| formula | symmetry | case | method | result |
|---|---|---|---|---|
| rhombohedral AlBiO3 (aluminum bismuth oxide) | R-3 | +1.2% biaxial strain in the (0001) plane | MACE-MPA-0+D3(BJ) (machine-learned potential) | E_strain 2.056 meV per atom; mean in-plane normal stress in the tension-positive convention 1.995 GPa |
| monoclinic Sc-V-Mo compound ScVMo2 | P2/m | +1.5% biaxial strain in the (010) plane | PET-MAD-S 1.6 (machine-learned potential) | E_strain 4.272 meV per atom; mean in-plane normal stress in the tension-positive convention 2.731 GPa |
| rock-salt titanium(III) nitride | Fm-3m | -2.4% uniaxial strain along [111] | MEAM (force field) | E_strain 6.425 meV per atom; uniaxial normal stress (compression negative) -8.721 GPa |
| monoclinic MgZnS2 (magnesium zinc sulfide) | Cm | -1.2% biaxial strain in the (001) plane | MACE-MPA-0 (machine-learned potential) | E_strain 2.259 meV per atom; mean in-plane normal stress in the tension-positive convention -1.412 GPa |